First-principles data

When the elementary step MoOCl$_{3}$* → MoCl$_{3}$* + O* on Zn-covered Mo(110) with 14.3 preadsorbed Zn atoms per nm² (lateral cell area: 1.12 nm²) is calculated with harmonic transition-state theory on RPBE//rev-vdW-DF2 (remark: may be too fast, as any rise to the separated fragments isn't counted), the log10 of the forward rate constant in s⁻¹ (200 °C) is -5.8, the log10 of the forward rate constant in s⁻¹ (300 °C) is -2.5, the log10 of the forward rate constant in s⁻¹ (400 °C) is -0.2 and the log10 of the reaction probability per collision from the gas (300 °C) is -17.7. We ran harmonic transition-state theory on RPBE//rev-vdW-DF2 on the reaction HfCp(NH)Cl* → HfCpNCl* + H* on Hf/N-terminated HfN(100) (remark: the barrier may be too low, as DFT didn't follow the whole path) and found that its log10 of the forward rate constant in s⁻¹ (200 °C) is -2.4, its log10 of the forward rate constant in s⁻¹ (300 °C) is 0.3, its log10 of the forward rate constant in s⁻¹ (400 °C) is 2.2 and its log10 of the backward rate constant in s⁻¹ (300 °C, per site at unit coverages) is 2.2. We ran harmonic transition-state theory on optB88-vdW//rev-vdW-DF2 on the elementary step SiF(ads) + H(ads) → HF(ads) + Si(ads) on Ir(100) (remark: the same calculation in rev-vdW-DF2 missed its lab check on barriers) and found that its log10 of the forward rate constant in s⁻¹ (200 °C, per site at unit coverages) is -11.3, its log10 of the forward rate constant in s⁻¹ (300 °C, per site at unit coverages) is -7.0, its log10 of the forward rate constant in s⁻¹ (400 °C, per site at unit coverages) is -4.0 and its log10 of the backward rate constant in s⁻¹ (300 °C, per site at unit coverages) is 9.6. We ran harmonic transition-state theory on r2SCAN+rVV10//rev-vdW-DF2 on the reaction Al(CH3)2(Cp)* → Al(CH3)2* + (Cp)* on Al-terminated D023-ZrAl3(110) (remark: the same calculation in rev-vdW-DF2 missed its lab check on barriers; the barrier may be far too high, as the path may not begin at the reactant's lowest pose) and found that its log10 of the forward rate constant in s⁻¹ (200 °C) is 7.9, its log10 of the forward rate constant in s⁻¹ (300 °C) is 8.7, its log10 of the forward rate constant in s⁻¹ (400 °C) is 9.3, its log10 of the backward rate constant in s⁻¹ (300 °C, per site at unit coverages) is 6.1 and its log10 of the reaction probability per collision from the gas (300 °C) is 0.0. When the SiH$_{2}$N(CH$_{3}$)$_{2}$–H bond-breaking step SiH$_{3}$N(CH$_{3}$)$_{2}$* → SiH$_{2}$N(CH$_{3}$)$_{2}$* + H* on Si-terminated NiSi$_{2}$(111) with 3.5 N(CH$_{3}$)$_{2}$ nm⁻² preadsorbed (lateral cell area: 1.15 nm²) is calculated with harmonic transition-state theory on RPBE//rev-vdW-DF2 (remark: may be too fast, as any rise to the separated fragments isn't counted; the reactant is unbound in this method, so this means little), the log10 of the forward rate constant in s⁻¹ (200 °C) is -2.7, the log10 of the forward rate constant in s⁻¹ (300 °C) is -0.4 and the log10 of the forward rate constant in s⁻¹ (400 °C) is 1.3. We ran harmonic transition-state theory on r2SCAN+rVV10//rev-vdW-DF2 on HCHO* → CH$_{2}$* + O* on EtCp-precovered Ru(0001) (1.9 EtCp/nm²) (lateral cell area: 1.59 nm²) (remark: the same calculation in rev-vdW-DF2 missed its lab check on clean surfaces' barriers) and found that its log10 of the forward rate constant in s⁻¹ (200 °C) is 1.8, its log10 of the forward rate constant in s⁻¹ (300 °C) is 3.8 and its log10 of the forward rate constant in s⁻¹ (400 °C) is 5.3. We ran harmonic transition-state theory on RPBE//rev-vdW-DF2 on the reaction Al(dmap)* → Al* + dmap* on Al/Cu-terminated η2-CuAl(001) (axes b < c < a) (dmap: 1-dimethylamino-2-propoxide) (remark: DFT didn't follow the whole path) and found that its log10 of the forward rate constant in s⁻¹ (200 °C) is 0.4, its log10 of the forward rate constant in s⁻¹ (300 °C) is 2.6, its log10 of the forward rate constant in s⁻¹ (400 °C) is 4.2 and its log10 of the backward rate constant in s⁻¹ (300 °C, per site at unit coverages) is 6.4. We ran harmonic transition-state theory on RPBE//rev-vdW-DF2 on the dissociation of adsorbed AlH(CH$_{3}$)$_{2}$ into adsorbed Al(CH$_{3}$)$_{2}$ and H on Al/Sc-terminated Al$_{3}$Sc(111) with 8.6 preadsorbed Cl atoms per nm² (lateral cell area: 1.16 nm²) (remark: the saddle has no imaginary mode on a rigid slab; the layer rearranges into a higher form than its reference, and a lower one may exist) and found that its log10 of the forward rate constant in s⁻¹ (200 °C) is 12.8, its log10 of the forward rate constant in s⁻¹ (300 °C) is 12.8 and its log10 of the forward rate constant in s⁻¹ (400 °C) is 12.7. We ran harmonic transition-state theory on optB88-vdW//rev-vdW-DF2 on the reaction SiClCH3* → SiCH3* + Cl* on Mo/Si-terminated tetragonal MoSi2(110) (remark: the same calculation in rev-vdW-DF2 missed its lab check on barriers) and found that its log10 of the forward rate constant in s⁻¹ (200 °C) is 12.5, its log10 of the forward rate constant in s⁻¹ (300 °C) is 12.5, its log10 of the forward rate constant in s⁻¹ (400 °C) is 12.5 and its log10 of the backward rate constant in s⁻¹ (300 °C, per site at unit coverages) is 8.9. When SiHCl$_{3}$* dissociation into SiCl$_{3}$* and H* on Si-terminated Mo$_{3}$Si(110) with 16.3 preadsorbed O atoms per nm² (lateral cell area: 1.35 nm²) is calculated with harmonic transition-state theory on RPBE//rev-vdW-DF2 (remark: the surface itself rearranges; the layer rearranges into a lower form than its reference; counts from the reactant's rearranged layer; the top may be too high, as its layer is in a higher form than the reactant's; the search may have missed a lower arrangement of the layer; may include a further rebuilding of the surface; only an estimate, as no saddle converged; may be too fast, as any rise to the separated fragments isn't counted; the reactant is unbound in this method, so this means little), the log10 of the forward rate constant in s⁻¹ (200 °C) is -3.1, the log10 of the forward rate constant in s⁻¹ (300 °C) is -0.4 and the log10 of the forward rate constant in s⁻¹ (400 °C) is 1.5. We ran harmonic transition-state theory on r2SCAN+rVV10//rev-vdW-DF2 on the reaction Al(CH3CH(CH2)CH3)F2* → AlF2* + CH3CH(CH2)CH3* on Al-terminated Ni2Al3(10-11) (remark: the same calculation in rev-vdW-DF2 missed its lab check on barriers) and found that its log10 of the forward rate constant in s⁻¹ (200 °C) is 5.6, its log10 of the forward rate constant in s⁻¹ (300 °C) is 6.8, its log10 of the forward rate constant in s⁻¹ (400 °C) is 7.7, its log10 of the backward rate constant in s⁻¹ (300 °C, per site at unit coverages) is 9.2 and its log10 of the reaction probability per collision from the gas (300 °C) is 0.0. When the reaction RhCp(CO)2* + O* → RhCp(CO)* + CO2* on Rh(100) is calculated with harmonic transition-state theory on RPBE//rev-vdW-DF2 (remark: an adsorbate's ring lies on the surface, and has nearly left its metal; only an estimate, as no saddle converged), the log10 of the forward rate constant in s⁻¹ (200 °C, per site at unit coverages) is 1.0, the log10 of the forward rate constant in s⁻¹ (300 °C, per site at unit coverages) is 2.9 and the log10 of the forward rate constant in s⁻¹ (400 °C, per site at unit coverages) is 4.3. When the transfer of one hydrogen atom from Si$_{3}$H$_{8}$* to the surface, leaving SiH$_{3}$SiHSiH$_{3}$*, on NiSi(111) (Ni/Si-terminated, 2.6 preadsorbed PF$_{3}$/nm²) (lateral cell area: 1.16 nm²) is calculated with harmonic transition-state theory on rev-vdW-DF2 (remark: this method missed its lab check on clean surfaces' barriers; an adsorbed state may be short-lived), the log10 of the forward rate constant in s⁻¹ (200 °C) is 10.8, the log10 of the forward rate constant in s⁻¹ (300 °C) is 11.2 and the log10 of the forward rate constant in s⁻¹ (400 °C) is 11.4. We ran harmonic transition-state theory on r2SCAN+rVV10//rev-vdW-DF2 on the reaction Co(iPr-amd)2* → Co(iPr-amd)* + iPr-amd* on Co/Si-terminated CoSi(100) precovered with 10.2 H per nm² (1.56 nm² cell, iPr-amd: N,N'-diisopropylacetamidinate) (remark: the same calculation in rev-vdW-DF2 missed its lab check on clean surfaces' barriers; the energy of spin polarization is rev-vdW-DF2's; close to its periodic image, so may depend on the cell's size; only an estimate, as no saddle converged; the slab's lower magnetic state isn't used; may be too fast, as any rise to the separated fragments isn't counted; may be bound too weakly, as this method favours another spin) and found that its log10 of the forward rate constant in s⁻¹ (200 °C) is 12.0, its log10 of the forward rate constant in s⁻¹ (300 °C) is 12.3 and its log10 of the forward rate constant in s⁻¹ (400 °C) is 12.5. When the reaction AlCpI* → Al(Cp)* + I* on Al/Co-terminated CoAl(110) is calculated with harmonic transition-state theory on r2SCAN+rVV10//rev-vdW-DF2 (remark: the same calculation in rev-vdW-DF2 missed its lab check on barriers; an adsorbate's ring lies on the surface, and has nearly left its metal; close to its periodic image, so may depend on the cell's size; an earlier saddle may be higher; the slab's lower magnetic state isn't used), the log10 of the forward rate constant in s⁻¹ (200 °C) is 7.7, the log10 of the forward rate constant in s⁻¹ (300 °C) is 8.4 and the log10 of the forward rate constant in s⁻¹ (400 °C) is 9.0. We ran harmonic transition-state theory on optB88-vdW//rev-vdW-DF2 on the reaction Ni(tmeda)Cl* + Al(CH3)3Cl* → Ni(tmeda)(CH3)Cl* + Al(CH3)2Cl* on Al-terminated NiAl(100) (tmeda: tetramethylethylenediamine) (remark: the same calculation in rev-vdW-DF2 missed its lab check on barriers; a bond is so stretched that an adsorbate may be little more than its pieces; close to its periodic image, so may depend on the cell's size; the barrier may be far too high, as the path may not begin at the reactant's lowest pose; only an estimate, as no saddle converged) and found that its log10 of the forward rate constant in s⁻¹ (200 °C, per site at unit coverages) is 4.7, its log10 of the forward rate constant in s⁻¹ (300 °C, per site at unit coverages) is 6.2, its log10 of the forward rate constant in s⁻¹ (400 °C, per site at unit coverages) is 7.3 and its log10 of the backward rate constant in s⁻¹ (300 °C, per site at unit coverages) is 7.5. We ran harmonic transition-state theory on RPBE//rev-vdW-DF2 on the reaction Mo(NH)F4* + H* → Mo(NH)F3* + HF* on Mo/N-terminated β-Mo2N(001) (remark: only an estimate, as no saddle converged) and found that its log10 of the forward rate constant in s⁻¹ (200 °C, per site at unit coverages) is -7.0, its log10 of the forward rate constant in s⁻¹ (300 °C, per site at unit coverages) is -3.3 and its log10 of the forward rate constant in s⁻¹ (400 °C, per site at unit coverages) is -0.7. We ran harmonic transition-state theory on r2SCAN+rVV10//rev-vdW-DF2 on the reaction Si2Cl6* → 2 SiCl3* on Si-terminated CoSi2(111) precovered with 5.4 Co per nm² (1.12 nm² cell) (remark: the same calculation in rev-vdW-DF2 missed its lab check on clean surfaces' barriers; may include the slab's own magnetism; the path may rise further; only an estimate, as no saddle converged; may be too fast, as any rise to the separated fragments isn't counted) and found that its log10 of the forward rate constant in s⁻¹ (200 °C) is 11.5, its log10 of the forward rate constant in s⁻¹ (300 °C) is 11.7, its log10 of the forward rate constant in s⁻¹ (400 °C) is 11.8 and its log10 of the reaction probability per collision from the gas (300 °C) is 0.0. We ran harmonic transition-state theory on r2SCAN+rVV10//rev-vdW-DF2 on the reaction SiH3N(CH3)2* → SiH2N(CH3)2* + H* on Si-terminated C54-TiSi2(111) precovered with 3.9 (Cp) per nm² (lateral cell area: 1.82 nm²) (remark: the same calculation in rev-vdW-DF2 missed its lab check on clean surfaces' barriers; it may split as it lands; the layer has a lower arrangement that the search missed; getting through the layer probably has a higher barrier; may be too fast, as any rise to the separated fragments isn't counted) and found that its log10 of the forward rate constant in s⁻¹ (200 °C) is 5.0, its log10 of the forward rate constant in s⁻¹ (300 °C) is 5.9 and its log10 of the forward rate constant in s⁻¹ (400 °C) is 6.5. We ran harmonic transition-state theory on optB88-vdW//rev-vdW-DF2 on SiH$_{3}$Cl* dissociation into SiH$_{2}$Cl* and H* on Si-terminated NbSi$_{2}$(10-12) with 6.5 preadsorbed Br atoms per nm² (lateral cell area: 1.53 nm²) (remark: the same calculation in rev-vdW-DF2 missed its lab check on clean surfaces' barriers; the surface itself rearranges; the layer rearranges into a higher form than its reference, and a lower one may exist; getting through the layer probably has a higher barrier) and found that its log10 of the forward rate constant in s⁻¹ (200 °C) is 1.6, its log10 of the forward rate constant in s⁻¹ (300 °C) is 3.2, its log10 of the forward rate constant in s⁻¹ (400 °C) is 4.4, its log10 of the backward rate constant in s⁻¹ (300 °C, per site at unit coverages) is 7.2 and its log10 of the reaction probability per collision from the gas (300 °C, if the layer doesn't block it) is -9.0. When scission of RuH* into Ru* and H* on a RuAl(110) surface exposing both Al and Ru is calculated with harmonic transition-state theory on RPBE//rev-vdW-DF2, the log10 of the forward rate constant in s⁻¹ (200 °C) is 11.8, the log10 of the forward rate constant in s⁻¹ (300 °C) is 12.0, the log10 of the forward rate constant in s⁻¹ (400 °C) is 12.2 and the log10 of the backward rate constant in s⁻¹ (300 °C, per site at unit coverages) is 9.6. When the reaction Si3H8* → SiH3SiHSiH3* + H* on Si-terminated IrSi(011) (axes b < a < c) precovered with 2.5 CH2CHCH2 per nm² (1.57 nm² cell) is calculated with harmonic transition-state theory on RPBE//rev-vdW-DF2 (remark: it may split as it lands; the layer rearranges into a higher form than its reference, and a lower one may exist; the reactant is unbound in this method, so this means little), the log10 of the forward rate constant in s⁻¹ (200 °C) is -5.1, the log10 of the forward rate constant in s⁻¹ (300 °C) is -2.2 and the log10 of the forward rate constant in s⁻¹ (400 °C) is -0.1. When the loss of one H atom from adsorbed CH$_{3}$CHCHC to the Co(0001) surface, leaving CH$_{2}$CHCHC* and H* is calculated with harmonic transition-state theory on optB88-vdW//rev-vdW-DF2 (remark: the same calculation in rev-vdW-DF2 missed its lab check on barriers), the log10 of the forward rate constant in s⁻¹ (200 °C) is 8.6, the log10 of the forward rate constant in s⁻¹ (300 °C) is 9.3, the log10 of the forward rate constant in s⁻¹ (400 °C) is 9.7 and the log10 of the backward rate constant in s⁻¹ (300 °C, per site at unit coverages) is 7.0. When the reaction SiN(CH3)2* → N(CH3)2* + Si* on Si/Ti-terminated Ti5Si3(0001) is calculated with harmonic transition-state theory on RPBE//rev-vdW-DF2 (remark: the program warned about an electronic state), the log10 of the forward rate constant in s⁻¹ (200 °C) is 5.0, the log10 of the forward rate constant in s⁻¹ (300 °C) is 6.5, the log10 of the forward rate constant in s⁻¹ (400 °C) is 7.6 and the log10 of the backward rate constant in s⁻¹ (300 °C, per site at unit coverages) is 6.7.